Computed values

| Crystal | Symmetry | Theory | Result |
|---|---|---|---|
| cadmium tellurate | P2/c, No. 13 | HSE | ΔE_f -1.02 eV atom⁻¹ |
| Y2NS | R-3m, No. 166 | phonons alone in r²SCAN, at 300 K | r2SCAN electron mean free path at 300 K 5.6 nm |
| Na2BaCu3P3 | P-6m2, No. 187 | r²SCAN+rVV10, from the optical spectrum | free-carrier plasma frequency ω_p 4.19 eV |
| NbN | P-62m | r²SCAN | line resistivity at 8 nm linewidth and 300 K (square cross-section, r2SCAN) 33.6 μΩ-cm |
| Mg3In2N4 | C2, No. 5 | r²SCAN | volume per atom 14.1 A^3/atom |
| K3Rh(OH)6 | R-3c, No. 167 | r²SCAN+rVV10 | ΔE_f -1.33 eV atom⁻¹ |
| LaBeO(BO3) | P21/c, No. 14 | HSE | calculated E_g^dir 6.75 eV |
| thorium tetraboride | P4/mbm, No. 127 | PBEsol, quasi-harmonic to first order | orientationally averaged linear TEC α at T = 300 K (GGA-PBEsol) 5.0 ×10⁻⁶ K⁻¹; PBEsol mean coefficient of linear thermal expansion (CLTE) between 300 and 1000 K 6.8 ×10⁻⁶ K⁻¹; thermodynamic Gruneisen parameter γ_th from PBEsol at T = 300 K 1.29; isochoric thermal pressure coefficient at 300 K calculated with the PBEsol functional 3.06 MPa/K |